Compound & Symmetry & Functional & Lowest Γ-point phonon frequency excluding acoustic modes (imaginary reported as negative) [cm^-1] \\
\hline
Y2Sc2InN5 & I4/mmm & PET-MAD-S 1.6 (machine-learned potential) & 105.1 \\
Bi2Sb2SeTe5 & C2/m & PBE+D3(BJ) & 34.78 \\